[r2SCAN+rVV10] Pm-3m MgPd (110) on R3c bismuth ferrite (11-20): shortest film–substrate distance = 1.94 Å, interface dipole barrier = -0.68 eV